DFT results

Q: What does DFT-PBEsol give for A15 V3Pt?
A: The ρph(300 K) along the most conductive axis is 135.77 μΩ cm, the electrical resistivity anisotropy ratio (max/min) is 1.00, the Ziman resistivity ρe-ph at T = 77 K is 14.98 μΩ cm, the phonon-limited TCR at 300 K is 0.38 % per K, the electron mean free time in the Drude model at 300 K is 4.6 fs and the plasma frequency (PBEsol) is 2.81 eV.

Task: estimate the r2SCAN+rVV10 result for Ca2Pd2H5 (P4/mmm, No. 123).
Answer: average volume per atom 11.0 Å³/atom

Task: estimate the DFT (r2SCAN) result for Ba3Lu4(PO4)6 (P21, No. 4) (remark: without LO-TO splitting).
Answer: top zone-centre optical mode 1174 1/cm

Task: estimate the r2SCAN+rVV10 result for Ruddlesden-Popper Ba2ZrO4 (I4/mmm, No. 139).
Answer: theoretical Eg (direct) 3.76 eV

Task: estimate the AMSET (r2SCAN's bands fitted to HSE06's, with spin-orbit coupling) result for KTaN2 (Pna21, No. 33) (temperature: 300, bands: hse06, carriers: holes, doping: 19).
Answer: Seebeck coefficient calculated with AMSET at 300 K and a hole concentration of 10¹⁹ cm⁻³ 254 μV K⁻¹, peak thermoelectric power factor (PF) for holes calculated with AMSET at 300 K 3.4 μW/(cm K²) and peak p-type ZT at 300 K with an assumed lattice thermal conductivity 0.10

Q: What does r2SCAN+rVV10 give for SnSbTe (P-3m1)?
A: The density is 6.71 g/cm³, the E_coh is 2.89 eV atom⁻¹ and the N(EF) is 0.117 per eV per atom.

Q: What does DFT-PBEsol give for Ni5Al4Sn (P4/mmm, No. 123)?
A: The total magnetic moment per atom is 0.00 Bohr magnetons per atom.

Q: What does a learned potential, at 300 K with vibrations, on a structure that the potential relaxed and DFT didn't give for Tb2CdTl3 (P3m1, No. 156)?
A: The MLIP atomic volume at 300 K with phonon contributions is 25.55 Å³/atom.

Task: estimate the PBEsol, quasi-harmonic to first order result for ZnZrN2 (P63/mmc, No. 194).
Answer: orientationally averaged linear TEC α at T = 300 K (GGA-PBEsol) 4.0 ppm/K, DFT-PBEsol average linear TEC in the range 300–1000 K 5.2 ppm/K and mode-averaged Grüneisen parameter at 300 K calculated with the PBEsol functional 0.84

Q: What does DFT (r2SCAN) give for L12 Pt3In?
A: The intrinsic resistivity at 300 K is 21.0 μΩ cm.

Q: What does r2SCAN, of the electrons alone, at long wavelengths give for Cs2LiScF6 (Fm-3m, No. 225)?
A: The optical index n is 1.540 and the optical anisotropy Δn is 0.000.

Q: What does DFT (r2SCAN) give for zirconium oxysulfide (P213, No. 198)?
A: The theoretical energy of the absorption threshold above the fundamental gap is 0.65 eV.